Simulation summary

formula & space group & theory & volume [Å³/atom] \\
\hline
monoclinic Rb6AuBr3Cl2 & C2/m & r2SCAN+rVV10 & 38.4 \\
HfNb2 & I4/mmm & r²SCAN & 19.4 \\
cubic Pu3Br3Cl4 & I-43d & r2SCAN+rVV10 & 27.2 \\
V3W6Mo2 & C2/m & r²SCAN & 15.1 \\
tetragonal Mg4Zr3 & I4/mmm & r²SCAN & 22.6 \\
orthorhombic ZrCuB & Cmcm & r²SCAN & 12.8 \\
Y2PdAu & Amm2 & r²SCAN & 23.1 \\
orthorhombic LaPdGa2 & Cmmm & r²SCAN & 21.4 \\